cubic ZrRu(100)/cubic In2O3(100) interface by r²SCAN+rVV10 (remark: this method failed a lab check: work of separation) -> work of separation 3.70 J/m²
tetragonal Sr4As2O(001)/trirutile Bi2MgO6(100) interface by r²SCAN+rVV10 -> work of separation 2.93 J/m²